DFT results

Calculations on InBi (indium bismuthide) in P4/nmm with vdW-DF3-opt1 yield a calculated band gap of 0.00 eV. With r²SCAN, we obtain for Lu2Al2GaN5 in R-3m (uniaxial strain ∥ [1-100]: -2.4%) a lowest optical phonon at the zone centre (negative if imaginary) of 61.25 cm⁻¹, a mean electronic relative permittivity of 7.071 and a long-wavelength refractive index (mean over directions) of 2.659. Calculations on TiSnPtS6 in R3 (+2.4% isotropic strain within the (0001) plane) with vdW-DF-C09 (remark: doubtful: the gap is so narrow that the bands may be crossed or inverted) yield a calculated smallest direct gap of 0.558 eV. Calculations on CH4 (methane) in I-43m (at 2 GPa) with vdW-DF-C09 yield a volume of 6.8 Å³/atom. With PET-MAD-S 1.6 (machine-learned potential), we obtain for Al7P2As3Sb2 in R3m (+3% (10-10) biaxial strain, out-of-plane dimension fixed) a lowest optical phonon at the zone centre (negative if imaginary) of 37.35 cm⁻¹. Calculations on MgBiS2Br in C2/m with r²SCAN yield a mean electron mass of 0.44 m_e. Calculations on K2ZrF6 (potassium fluorozirconate) in P-31m with DFT-LDA (remark: doubtful: it includes the strain energy of another functional's geometry) yield an energy of formation of -3.59 eV/atom. Calculations on LaErIr2Al in C2 with v2-sregTM yield a calculated band gap of 0.00 eV. With HSE, we obtain for SrCu in R-3m (-1% uniaxial strain along [0001]) (remark: without LO-TO splitting) a top optical phonon of 160 cm-1. Calculations on Cr7Ge in Pm-3 (-1% isotropic strain within the (001) plane) with GGA-PBEsol (remark: without LO-TO splitting) yield a top optical phonon of 341 cm-1. Calculations on Mg7Se2Te5 in R3m with HSE yield a mean electron mass of 0.23 m_e. Calculations on Na2AlGaS4 in I-42m with r²SCAN-L yield a volume of 19.6 Å³/atom. With PET-MAD-S 1.6 (machine-learned potential), we obtain for Zr2P2O in C2/m (-1% isotropic strain within the (100) plane) (remark: without LO-TO splitting) a top optical phonon of 589 cm-1. Calculations on YAg2Si2 in I4/mmm with HSE yield a lowest optical phonon at the zone centre (negative if imaginary) of 89.76 cm⁻¹. With PBEsol+DMFT, we obtain for MnCoTe in F-43m (uniaxial [111] strain of +3%, laterally clamped) a largest lasting moment of a d shell in the paramagnet of 3.750 μB and a largest instantaneous moment of a d shell of 3.859 μB. With r²SCAN, we obtain for CdAg2TiS4 in I-4 a static permittivity of 11.1. Calculations on TaSn3S5Se3 in Pm (lattice parameters set to VSn3S5Se3 values) with rVV10 yield a lowest optical phonon at the zone centre (negative if imaginary) of 38.28 cm⁻¹. Calculations on CdSiPAs in I212121 with HSE yield a calculated smallest direct gap of 1.852 eV. With vdW-DF2, we obtain for Ca2Au3Si in R-3m an energy of formation of -0.57 eV/atom. With PET-OMat-S (machine-learned potential), we obtain for SrO2 (strontium peroxide) in C2/c (-2.25% (001) biaxial strain, out-of-plane dimension fixed) an energy relative to the unstrained cell of 8.671 meV/atom and a mean in-plane stress, positive in tension of -4.149 GPa. Calculations on In2Al2AsSb3 in Pmm2 with GGA-PBEsol yield an energy of formation of -0.13 eV/atom. With r²SCAN, we obtain for zircon-type hafnium silicate a calculated smallest direct gap of 6.367 eV. With r²SCAN, we obtain for Ni3Cu in I4/mmm a volume of 10.7 Å³/atom. Calculations on CoNiIr4 in P4/mmm with HSE (remark: doubtful) yield an energy of formation of -0.02 eV/atom. Calculations on TlTeS in P1 (+1.5% isotropic strain within the (001) plane) with r²SCAN yield a volume of 32.4 Å³/atom. With r²SCAN, we obtain for TaGe2 (tantalum digermanide) in Fddd an energy of formation of -0.15 eV/atom. With HISS, we obtain for CdAl4Sb4S in R3m a lowest optical phonon at the zone centre (negative if imaginary) of 36.78 cm⁻¹. With HSE, we obtain for Zr4CN in Cmmm (-2% biaxial strain in the (010) plane) a volume of 16.0 Å³/atom. Calculations on LaCoP in I41md (+1.6% isotropic strain within the (001) plane) with HSE yield a lowest optical phonon at the zone centre (negative if imaginary) of 72.10 cm⁻¹. With HSE, we obtain for ordered Sr0.5Ca0.5Sb2 in P-1 (+1% (001) biaxial strain, out-of-plane dimension fixed) an energy relative to the unstrained cell of 1.832 meV/atom and a mean in-plane stress, positive in tension of 0.941 GPa. Calculations on PbScO2F in P21/m with HSE yield a lowest optical phonon at the zone centre (negative if imaginary) of 62.69 cm⁻¹. Calculations on BaCu2AlS4 in I-42m with PBEsol+D3(BJ) (remark: doubtful: it includes the strain energy of another functional's geometry) yield an energy of formation of -1.02 eV/atom.